DFT results

GAM gives Ca3SiO4Br2 [P-1] an average electron effective mass of 0.39 m0.